DFT results

According to r2SCAN, SrIr2Si2 (P4/nmm) has a hyperbolic bandwidth of 0.00 eV and a mean imaginary part of the interband dielectric function from 800 to 2500 nm of 37. According to r2SCAN+U, rhombohedral CoCr2GeO6 (No. 146) has a 4p-projected electron count per Ge site in the occupied bands of 0.9, a barycentre of the filled part of the Ge 4p band referenced to the valence band edge E_v of -5.53 eV, a 2p-projected electron count per O site in the occupied bands of 5.0 and a barycentre of the filled part of the O 2p band referenced to the valence band edge E_v of -3.72 eV.